DFT results

According to vdW-DF-cx, Cd3 Ga5 Mg1 in Fmm2, #42 (sheared by +2.4% between the [100] and [001] axes) has a calculated band gap of 0.00 eV.

At the GGA-PBEsol level, a sheet of NbWTe4 shows a calculated band gap of 0.00 eV.

At the HSE level, Ge1 Pt1 in P6₃/mmc, #194 shows a calculated band gap of 0.00 eV. In experiments on Ge1 Pt1 (phase not stated), the band gap is 0 eV (a metal, no gap).

According to GW (G0W0 from PBE), Ca2 Ga4 O9 Sr1 in R32, #155 (lattice fixed to that of SrCa₂In₄O₉) has a calculated band gap of 2.26 eV.

According to WC, Al4 Cu1 Ru1 in P4/mmm, #123 has a calculated band gap of 0.00 eV.

At the rev-vdW-DF2 level, Ge2 S3 in R-3, #148 shows a calculated band gap of 0.20 eV.

At the GGA-PBEsol level, Fe5CoNi2 in I4/mmm (-1% biaxial strain in the (001) plane) shows a calculated band gap of 0.00 eV.

At the HSE level, Bi1 Nb1 O4 in Cmc2₁, #36 (uniaxial strain ∥ [010]: +1%) shows a calculated band gap of 3.59 eV. Experiment gives unstrained Bi1 Nb1 O4 (phase not stated) a band gap of 3.5 eV.

At the HSE level, Ag2 Li1 Se4 Ta1 in P-42m, #111 shows a calculated band gap of 2.34 eV.

According to TASK, C3 Ge2 Sn3 in Pm, #6 has a calculated band gap of 0.00 eV.

According to rev-vdW-DF2, Ga1 Se2 Ta2 in R-3m, #166 has a calculated band gap of 0.00 eV.

According to GGA-PBEsol, Ag1 Al3 Ba2 Tl4 in P-4m2, #115 has a calculated band gap of 0.00 eV.

According to HSE, Ni4 Pt1 Rh5 in P3m1, #156 (uniaxial strain ∥ [0001]: -3.6%) has a calculated band gap of 0.00 eV.

At the DFT-LDA level, SrCr2O5 in P21/m (on the lattice of SrV2O5) shows a calculated band gap of 0.00 eV.

At the HSE level, ordered Ga₀.₂Al₀.₈N in I4/m, #87 (uniaxial strain ∥ [100]: -3%) shows a calculated band gap of 4.74 eV.

At the r²SCAN level, Co4 Fe4 Ga4 Nb1 Ta3 in P-43m, #215 (under 2 GPa pressure) shows a calculated band gap of 0.00 eV.

At the PBEsol+SOC level, Ge2 Mn1 in P4/mmm, #123 (ferromagnetic (001) planes stacked antiferromagnetically) shows a calculated band gap of 0.00 eV.

At the WC level, Cd1 Pb2 S4 Sn1 in P4mm, #99 ((001) biaxial strain, ε = +0.5%) shows a calculated band gap of 0.00 eV.

According to r²SCAN, Nb3 P2 in P4/mbm, #127 (lattice fixed to that of Nb₃B₂) has a calculated band gap of 0.00 eV.

At the HSE06+D3(BJ) level, Cu2 Te1 in C2/m, #12 shows a calculated band gap of 0.00 eV. As measured, Cu2 Te1 (phase not stated) has an optical gap of 1.04 eV (optical).

At the HSE03 level, hcp Cu shows a calculated band gap of 0.00 eV. Measurements on Cu (Fm-3m) find a band gap of 0 eV (a metal, no gap).

At the MS2 level, ScHOSe in P21/m (on the lattice of LuHOSe) shows a calculated band gap of 1.80 eV.

At the HSE level, Ba3SrMg4 in P4/mmm (+3% uniaxial strain along [001]) shows a calculated band gap of 0.00 eV.

At the HSE level, C1 Cr1 N2 V2 in I4/mmm, #139 (remark: not the ground state; doubtful) shows a calculated band gap of 0.00 eV.